At the DFT (LDA) level, Sc-substituted wurtzite Zn0.67Mg0.33O (cation-site fraction 12.5%) with compensating cation vacancies (cation-site fraction 6.25%) (unstressed single-domain crystal, disorder represented by a single Zn23Mg16Sc6O48 quasirandom cell) (remark: the same calculation in r2SCAN+rVV10 missed its lab check; functionals disagree widely) shows a film piezoelectric modulus d33,f under substrate clamping, along c of 42.26 pm/V. According to DFT (LDA), vacancy-compensated Lu-doped Pca2₁ HfO2, Lu on 6.25% of cation sites and vacancies on 1.56% of O sites ((001) layer strained biaxially by +2%, random alloy modelled by a single Hf30Lu2O63 SQS, no domain walls, long axis as 1 and polarization direction as 3, fluorite taken as the nonpolar reference) (remark: not checked against measurements) has a d33,f (clamped film, out-of-plane) of -5.20 pm/V.